Relaxed structures from a DFT study of As on Ga's site at the P core of the Lomer edge dislocation in GaP (F-43m)

They can include metastable forms and reference structures, such as a clean host or a free molecule. Learned potentials proposed many of the starting structures, and made any amorphous part.

The defect in the dipole's cell (AsGa279P280, charge -1, net moment 1 μB), relaxed in r2SCAN:
560
Lattice="19.1433 -19.3605 -1.9294 19.1434 19.3605 1.9258 0 0 15.4207" pbc="T T T"
Ga 19.183 -17.296 0.002
P 21.196 -15.918 0
P 17.394 -15.844 0.009
Ga 19.661 -11.769 0
Ga 23.491 -11.812 0
Ga 15.908 -11.675 0
Ga 12.146 -11.513 -0.001
P 25.487 -10.471 0.002
P 21.595 -10.388 -0.001
P 10.208 -10.259 -0.001
P 14.077 -10.265 -0.001
P 17.819 -10.34 -0.001
Ga 8.297 -6.419 -0.001
Ga 12.118 -6.419 -0.001
Ga 15.868 -6.315 -0.001
Ga 19.587 -6.225 -0.001
Ga 23.449 -6.206 -0.004
Ga 27.336 -6.182 0.003
Ga 31.365 -6.182 0.004
P 10.207 -5.164 -0.001
P 6.463 -5.028 0
P 13.952 -5.028 -0.001
P 17.65 -4.843 -0.003
P 21.457 -4.829 -0.005
P 25.342 -4.768 -0.022
P 29.351 -4.828 -0.005
P 33.36 -4.768 -0.022
Ga 8.998 -1.193 0
Ga 11.417 -1.194 0
Ga 5.337 -0.791 0.001
Ga 15.079 -0.791 0
Ga 1.492 -0.71 0.002
Ga 18.924 -0.71 0
Ga 22.795 -0.659 -0.002
Ga 35.908 -0.658 -0.003
Ga 26.653 -0.526 -0.025
Ga 32.05 -0.524 -0.024
P 18.79 -18.648 1.925
Ga 21.4 -14.554 1.928
Ga 17.596 -14.496 1.935
P 23.408 -13.206 1.928
P 19.553 -13.132 1.931
P 15.836 -12.998 1.928
Ga 10.208 -8.969 1.927
Ga 14.067 -8.972 1.926
Ga 17.822 -9 1.927
Ga 21.6 -8.997 1.925
Ga 25.474 -9.044 1.935
P 8.274 -7.708 1.927
P 12.141 -7.708 1.927
P 15.945 -7.629 1.927
P 19.687 -7.594 1.927
P 23.529 -7.616 1.924
P 27.401 -7.598 1.938
Ga 10.207 -3.885 1.927
Ga 6.578 -3.719 1.927
Ga 13.837 -3.72 1.927
Ga 17.462 -3.485 1.925
Ga 21.283 -3.453 1.922
Ga 25.226 -3.377 1.911
Ga 33.477 -3.377 1.91
Ga 29.351 -3.225 1.854
P 8.452 -2.432 1.927
P 11.963 -2.432 1.927
P 4.922 -2.13 1.927
P 15.493 -2.13 1.925
P 19.279 -2.065 1.924
P 23.138 -2.032 1.919
P 35.564 -2.032 1.918
P 27.134 -1.914 1.885
P 31.569 -1.915 1.884
Ga 7.864 1.83 1.928
Ga 12.551 1.83 1.928
Ga 3.895 2.013 1.93
Ga 16.521 2.013 1.928
Ga 20.376 2.064 1.929
Ga 24.134 2.148 1.942
Ga 34.569 2.149 1.941
Ga 27.701 2.563 1.909
Ga 31.001 2.563 1.91
P 10.208 2.982 1.928
P 5.997 3.329 1.928
P 14.419 3.329 1.928
P 18.363 3.442 1.928
P 22.165 3.516 1.937
P 25.756 3.766 1.927
P 32.947 3.766 1.927
P 29.351 4.114 1.925
Ga 8.268 7.409 1.929
Ga 12.148 7.409 1.928
Ga 16.068 7.548 1.929
Ga 19.899 7.591 1.928
Ga 23.651 7.685 1.926
Ga 27.413 7.847 1.925
P 10.208 8.869 1.929
P 14.072 8.89 1.931
P 17.964 8.971 1.928
P 21.74 9.021 1.926
P 25.482 9.095 1.926
Ga 23.69 13.046 1.926
Ga 19.971 13.135 1.927
Ga 16.11 13.154 1.925
P 18.102 14.531 1.923
P 21.908 14.517 1.925
Ga 27.379 -6.13 3.845
Ga 31.324 -6.13 3.845
P 25.356 -4.771 3.847
P 33.347 -4.771 3.847
P 29.351 -4.654 3.82
Ga 22.835 -0.673 3.849
Ga 35.868 -0.672 3.848
Ga 26.788 -0.589 3.837
Ga 31.914 -0.589 3.836
P 24.653 0.789 3.85
P 34.05 0.789 3.848
P 28.231 1.288 3.847
P 30.472 1.288 3.847
Ga 18.276 15.908 3.85
Ga 19.169 -17.304 3.853
P 17.368 -15.866 3.853
P 21.185 -15.924 3.853
Ga 19.664 -11.764 3.854
Ga 23.492 -11.811 3.857
Ga 15.907 -11.673 3.854
Ga 12.145 -11.511 3.854
P 25.488 -10.469 3.86
P 21.598 -10.385 3.854
P 10.208 -10.257 3.855
P 14.076 -10.263 3.854
P 17.82 -10.339 3.854
Ga 8.296 -6.418 3.855
Ga 12.12 -6.418 3.854
Ga 15.872 -6.313 3.854
Ga 19.594 -6.223 3.853
Ga 23.453 -6.208 3.85
P 10.207 -5.163 3.854
P 6.46 -5.027 3.855
P 13.955 -5.027 3.854
P 17.657 -4.842 3.853
P 21.469 -4.828 3.851
Ga 8.997 -1.193 3.854
Ga 11.418 -1.193 3.855
Ga 5.326 -0.793 3.855
Ga 15.089 -0.793 3.854
Ga 1.47 -0.715 3.854
Ga 18.946 -0.716 3.853
P 7.428 0.512 3.854
P 12.987 0.512 3.854
P 3.523 0.664 3.855
P 16.892 0.664 3.853
P 20.769 0.712 3.852
Ga 10.208 4.448 3.856
Ga 6.154 4.711 3.857
Ga 14.262 4.711 3.856
Ga 18.159 4.806 3.857
Ga 21.963 4.864 3.863
Ga 25.662 5.087 3.852
Ga 33.041 5.087 3.852
Ga 29.351 5.357 3.852
P 8.249 5.965 3.857
P 12.167 5.964 3.857
P 16.151 6.154 3.857
P 20.006 6.228 3.858
P 23.723 6.363 3.855
P 27.42 6.568 3.854
P 31.283 6.568 3.854
Ga 10.208 10.314 3.857
Ga 14.085 10.316 3.864
Ga 17.959 10.363 3.854
Ga 21.737 10.36 3.854
Ga 25.492 10.388 3.853
P 16.03 11.745 3.853
P 23.614 11.732 3.854
P 12.158 11.762 3.868
P 19.872 11.766 3.854
Ga 22.096 15.875 3.853
P 20.28 17.296 3.852
P 18.79 -18.648 5.782
Ga 21.399 -14.556 5.778
Ga 17.596 -14.497 5.772
P 23.406 -13.21 5.779
P 19.553 -13.133 5.776
P 15.836 -12.998 5.78
Ga 10.208 -8.968 5.783
Ga 14.068 -8.971 5.782
Ga 17.825 -8.999 5.781
Ga 21.603 -8.996 5.781
Ga 25.486 -9.025 5.78
P 8.274 -7.707 5.782
P 12.141 -7.707 5.782
P 15.947 -7.628 5.782
P 19.69 -7.592 5.781
P 23.533 -7.611 5.78
P 27.42 -7.562 5.78
Ga 10.208 -3.884 5.782
Ga 6.577 -3.719 5.782
Ga 13.838 -3.719 5.782
Ga 17.466 -3.485 5.781
Ga 21.289 -3.454 5.781
Ga 25.228 -3.377 5.78
Ga 33.475 -3.377 5.78
Ga 29.351 -3.234 5.78
P 8.452 -2.431 5.782
P 11.963 -2.432 5.782
P 4.919 -2.131 5.782
P 15.496 -2.131 5.781
P 19.285 -2.066 5.781
P 23.146 -2.034 5.781
P 35.556 -2.034 5.779
P 27.153 -1.93 5.78
P 31.55 -1.93 5.78
Ga 7.86 1.828 5.782
Ga 12.555 1.828 5.782
Ga 3.887 2.01 5.783
Ga 16.529 2.01 5.781
Ga 20.391 2.056 5.781
Ga 24.175 2.113 5.781
Ga 34.527 2.113 5.779
Ga 27.701 2.562 5.78
Ga 31.001 2.562 5.78
P 10.207 2.979 5.782
P 5.991 3.326 5.782
P 14.424 3.325 5.782
P 18.374 3.436 5.781
P 22.191 3.494 5.781
P 25.76 3.765 5.78
P 32.943 3.766 5.78
P 29.351 4.111 5.78
Ga 8.269 7.41 5.784
Ga 12.147 7.41 5.784
Ga 16.068 7.549 5.786
Ga 19.895 7.596 5.782
Ga 23.652 7.687 5.781
Ga 27.414 7.849 5.781
P 10.208 8.874 5.786
P 14.072 8.891 5.789
P 17.96 8.975 5.782
P 21.739 9.021 5.781
P 25.483 9.097 5.781
Ga 23.687 13.048 5.781
Ga 19.965 13.138 5.781
Ga 16.106 13.152 5.779
P 18.09 14.532 5.78
P 21.902 14.518 5.781
Ga 19.183 -17.297 7.705
P 21.195 -15.92 7.706
P 17.394 -15.845 7.697
Ga 19.661 -11.769 7.706
Ga 23.491 -11.812 7.703
Ga 15.908 -11.675 7.708
Ga 12.146 -11.514 7.709
P 25.487 -10.47 7.699
P 21.596 -10.388 7.706
P 10.208 -10.26 7.709
P 14.077 -10.265 7.708
P 17.82 -10.34 7.708
Ga 8.296 -6.418 7.71
Ga 12.12 -6.418 7.71
Ga 15.872 -6.313 7.709
Ga 19.594 -6.223 7.709
Ga 23.453 -6.209 7.71
Ga 27.379 -6.13 7.715
Ga 31.324 -6.13 7.715
P 10.207 -5.163 7.71
P 6.46 -5.027 7.71
P 13.955 -5.028 7.709
P 17.657 -4.843 7.709
P 21.469 -4.828 7.71
P 25.356 -4.771 7.713
P 33.347 -4.771 7.713
P 29.351 -4.654 7.74
Ga 8.997 -1.193 7.709
Ga 11.418 -1.193 7.709
Ga 5.326 -0.793 7.71
Ga 15.089 -0.793 7.709
Ga 1.47 -0.716 7.711
Ga 18.946 -0.716 7.709
Ga 22.834 -0.673 7.712
Ga 35.868 -0.672 7.711
Ga 26.789 -0.589 7.724
Ga 31.914 -0.589 7.724
P 7.428 0.512 7.71
P 12.987 0.512 7.709
P 3.523 0.664 7.71
P 16.893 0.664 7.709
P 20.769 0.712 7.709
P 24.653 0.788 7.712
P 34.05 0.789 7.711
P 28.231 1.288 7.713
P 30.472 1.288 7.713
Ga 10.208 4.446 7.708
Ga 6.153 4.71 7.709
Ga 14.262 4.71 7.708
Ga 18.161 4.804 7.707
Ga 21.963 4.863 7.699
Ga 25.662 5.086 7.709
Ga 33.04 5.087 7.708
Ga 29.351 5.357 7.708
P 8.249 5.962 7.709
P 12.167 5.962 7.708
P 16.154 6.149 7.708
P 20.006 6.228 7.704
P 23.723 6.362 7.707
P 27.42 6.567 7.706
P 31.282 6.567 7.706
Ga 10.208 10.327 7.709
Ga 14.073 10.335 7.709
Ga 17.956 10.364 7.709
Ga 21.734 10.362 7.708
Ga 25.491 10.389 7.709
P 16.026 11.749 7.709
P 23.612 11.733 7.708
P 12.139 11.798 7.709
P 19.868 11.768 7.709
Ga 18.27 15.907 7.709
Ga 22.092 15.875 7.709
P 20.274 17.294 7.708
P 18.818 -18.638 9.634
Ga 21.403 -14.553 9.634
Ga 17.597 -14.496 9.633
P 23.409 -13.206 9.633
P 19.554 -13.133 9.634
P 15.837 -12.998 9.636
Ga 10.208 -8.971 9.637
Ga 14.067 -8.974 9.636
Ga 17.822 -9.001 9.635
Ga 21.599 -8.999 9.635
Ga 25.474 -9.045 9.625
P 8.274 -7.709 9.637
P 12.141 -7.709 9.636
P 15.945 -7.63 9.636
P 19.687 -7.595 9.635
P 23.528 -7.617 9.636
P 27.401 -7.599 9.621
Ga 10.207 -3.884 9.637
Ga 6.578 -3.719 9.637
Ga 13.837 -3.72 9.637
Ga 17.462 -3.485 9.637
Ga 21.283 -3.453 9.64
Ga 25.226 -3.377 9.65
Ga 33.477 -3.377 9.649
P 8.452 -2.432 9.636
P 11.963 -2.432 9.637
P 4.922 -2.13 9.638
P 15.493 -2.13 9.637
P 19.279 -2.065 9.638
P 23.138 -2.032 9.642
P 35.564 -2.032 9.641
Ga 7.864 1.829 9.636
Ga 12.551 1.829 9.636
Ga 3.895 2.013 9.636
Ga 16.521 2.013 9.634
Ga 20.377 2.062 9.633
Ga 24.134 2.147 9.619
Ga 34.569 2.148 9.618
P 10.208 2.981 9.636
P 5.996 3.328 9.636
P 14.419 3.327 9.636
P 18.365 3.44 9.635
P 22.165 3.515 9.625
P 25.756 3.765 9.633
P 32.946 3.766 9.633
P 29.351 4.113 9.635
Ga 8.269 7.41 9.634
Ga 12.147 7.41 9.634
Ga 16.068 7.548 9.632
Ga 19.898 7.591 9.634
Ga 23.651 7.685 9.635
Ga 27.413 7.847 9.635
P 10.208 8.873 9.632
P 14.072 8.89 9.628
P 17.963 8.972 9.635
P 21.739 9.02 9.635
P 25.482 9.095 9.635
Ga 23.687 13.048 9.636
Ga 19.965 13.137 9.637
Ga 16.106 13.152 9.639
P 18.09 14.532 9.638
P 21.902 14.518 9.636
Ga 29.351 -3.225 9.706
P 27.134 -1.915 9.676
P 31.569 -1.915 9.676
Ga 27.701 2.562 9.651
Ga 31.001 2.563 9.651
P 24.579 0.841 11.539
P 34.125 0.842 11.538
Ga 19.187 -17.295 11.564
P 21.199 -15.917 11.563
P 17.392 -15.848 11.564
Ga 19.662 -11.768 11.563
Ga 23.492 -11.812 11.561
Ga 15.908 -11.675 11.564
Ga 12.146 -11.515 11.564
P 25.487 -10.471 11.559
P 21.596 -10.388 11.563
P 10.208 -10.261 11.564
P 14.077 -10.266 11.564
P 17.82 -10.34 11.564
Ga 8.297 -6.42 11.564
Ga 12.118 -6.42 11.564
Ga 15.868 -6.315 11.563
Ga 19.587 -6.226 11.562
Ga 23.449 -6.207 11.564
Ga 27.336 -6.183 11.556
Ga 31.366 -6.183 11.556
P 10.207 -5.164 11.564
P 6.463 -5.028 11.564
P 13.953 -5.028 11.564
P 17.65 -4.843 11.564
P 21.457 -4.83 11.566
P 25.342 -4.768 11.582
P 29.351 -4.829 11.564
P 33.36 -4.768 11.582
Ga 8.998 -1.194 11.564
Ga 11.417 -1.194 11.564
Ga 5.337 -0.792 11.564
Ga 15.079 -0.791 11.563
Ga 1.492 -0.71 11.564
Ga 18.924 -0.71 11.562
Ga 22.795 -0.659 11.564
Ga 35.908 -0.658 11.562
Ga 26.654 -0.526 11.586
Ga 32.05 -0.524 11.584
P 7.434 0.515 11.565
P 12.981 0.514 11.564
P 3.537 0.669 11.565
P 16.878 0.669 11.563
P 20.742 0.721 11.562
P 28.225 1.272 11.567
P 30.478 1.273 11.567
Ga 10.208 4.448 11.563
Ga 6.155 4.712 11.563
Ga 14.261 4.711 11.563
Ga 18.157 4.807 11.562
Ga 21.962 4.863 11.561
Ga 25.659 5.084 11.563
Ga 33.044 5.084 11.562
Ga 29.351 5.358 11.563
P 8.249 5.965 11.562
P 12.166 5.965 11.562
P 16.15 6.155 11.562
P 20.005 6.227 11.562
P 23.722 6.362 11.563
P 27.418 6.565 11.562
P 31.285 6.566 11.562
Ga 10.208 10.313 11.561
Ga 14.085 10.315 11.554
Ga 17.96 10.361 11.563
Ga 21.737 10.359 11.562
Ga 25.491 10.387 11.563
P 16.031 11.744 11.565
P 23.614 11.731 11.562
P 12.158 11.761 11.551
P 19.872 11.765 11.563
Ga 18.276 15.908 11.568
Ga 22.096 15.875 11.565
P 20.28 17.296 11.565
P 18.818 -18.638 13.494
Ga 21.403 -14.553 13.492
Ga 17.597 -14.496 13.494
P 23.409 -13.205 13.491
P 19.554 -13.132 13.492
P 15.837 -12.998 13.492
Ga 10.208 -8.97 13.492
Ga 14.067 -8.973 13.492
Ga 17.822 -9.001 13.492
Ga 21.598 -8.999 13.491
Ga 25.472 -9.047 13.491
P 8.274 -7.709 13.492
P 12.141 -7.709 13.492
P 15.945 -7.63 13.492
P 19.686 -7.594 13.491
P 23.527 -7.618 13.491
P 27.4 -7.604 13.49
Ga 10.208 -3.886 13.492
Ga 6.587 -3.721 13.492
Ga 13.829 -3.721 13.492
Ga 17.438 -3.486 13.491
As 29.36 -3.462 13.49
Ga 21.225 -3.449 13.491
Ga 25.121 -3.318 13.491
Ga 33.582 -3.318 13.49
P 8.456 -2.431 13.492
P 11.959 -2.432 13.492
P 4.938 -2.128 13.493
P 15.477 -2.128 13.492
P 19.24 -2.059 13.491
P 23.047 -2.024 13.491
P 35.656 -2.023 13.49
P 26.881 -1.803 13.491
P 31.825 -1.8 13.49
Ga 7.866 1.831 13.492
Ga 12.55 1.831 13.492
Ga 3.898 2.014 13.493
Ga 16.518 2.014 13.491
Ga 20.373 2.065 13.491
Ga 24.141 2.143 13.491
Ga 34.563 2.145 13.49
Ga 27.706 2.56 13.49
Ga 30.997 2.56 13.49
P 10.208 2.983 13.492
P 5.998 3.33 13.492
P 14.417 3.329 13.492
P 18.361 3.443 13.491
P 22.167 3.512 13.491
P 25.759 3.764 13.491
P 32.943 3.764 13.49
P 29.351 4.115 13.49
Ga 8.268 7.409 13.491
Ga 12.148 7.408 13.491
Ga 16.068 7.548 13.49
Ga 19.898 7.592 13.491
Ga 23.65 7.685 13.491
Ga 27.413 7.845 13.491
P 10.208 8.869 13.49
P 14.072 8.889 13.488
P 17.963 8.972 13.491
P 21.739 9.02 13.491
P 25.482 9.095 13.491
Ga 23.69 13.045 13.49
Ga 19.971 13.135 13.49
Ga 16.11 13.153 13.493
P 18.102 14.531 13.495
P 21.908 14.517 13.492
P 7.434 0.515 15.421
P 12.981 0.515 15.42
P 3.537 0.669 15.422
P 16.878 0.669 15.42
P 20.741 0.722 15.421
P 24.578 0.841 15.443
P 34.126 0.843 15.442
P 28.225 1.273 15.414
P 30.478 1.273 15.414
Ga 10.208 4.448 15.421
Ga 6.155 4.712 15.421
Ga 14.261 4.711 15.42
Ga 18.157 4.807 15.42
Ga 21.962 4.864 15.422
Ga 25.659 5.084 15.418
Ga 33.044 5.084 15.418
Ga 29.351 5.358 15.418
P 8.249 5.965 15.42
P 12.167 5.965 15.42
P 16.15 6.155 15.42
P 20.005 6.227 15.42
P 23.722 6.362 15.419
P 27.418 6.566 15.419
P 31.285 6.566 15.418
Ga 10.208 10.309 15.42
Ga 14.088 10.313 15.42
Ga 17.961 10.361 15.42
Ga 21.737 10.36 15.419
Ga 25.492 10.387 15.418
P 16.032 11.742 15.42
P 23.614 11.731 15.418
P 12.159 11.756 15.42
P 19.872 11.766 15.419
Ga 18.335 15.911 15.419
Ga 22.121 15.874 15.419
P 20.319 17.301 15.419
